DFT results

r2SCAN run on RhTeS2 (#12), +2.4% (001) biaxial strain, out-of-plane dimension fixed (remark: without LO-TO splitting) finished: highest phonon wavenumber at q = 0 (without LO–TO splitting) = 342 cm⁻¹
SevenNet-l3i5 (machine-learned potential) run on ZrNi2Si2 (I4/mmm), -1.2% biaxial strain in the (001) plane (remark: without LO-TO splitting) finished: highest phonon wavenumber at q = 0 (without LO–TO splitting) = 488 cm⁻¹
PBEsol run on KSbSe2 (R-3m) finished: lowest optical-branch frequency at the BZ center (negative for an imaginary mode) = 69.39 cm⁻¹, isotropic average of the lattice thermal conductivity tensor at 300 K = 1.531 W/m-K, basal-plane (⊥ c) lattice thermal conductivity at T = 300 K = 1.709 W/m-K, c-axis lattice thermal conductivity at 300 K = 1.175 W/m-K, average κ_L at 300 K (isotopically pure) = 1.537 W/m-K
HSE06 run on YGaAl3N5 (#44), +1.5% (100) biaxial strain, out-of-plane dimension fixed finished: computed energy band gap = 3.10 eV
HSE06+D3(BJ) run on Sn2O3 (#12), (001)-plane biaxial strain: +1% finished: atomic volume = 15.4 A^3/atom
PBEsol run on Li2AgInCl6 (#146) finished: direction-averaged hole mass m_h (harmonic mean) = 2.163 m0, G_H = 10.25 GPa, VRH Young's modulus = 27.82 GPa, C11 = 48.87 GPa, C12 = 26.42 GPa
PET-OMat-S (machine-learned potential) run on ordered AlSb0.5As0.5 (#123), +2.4% strain applied along the [110] axis finished: atomic volume = 21.8 A^3/atom
PBEsol run on HgPb3S3Se (#160) finished: lowest optical-branch frequency at the BZ center (negative for an imaginary mode) = 39.49 cm⁻¹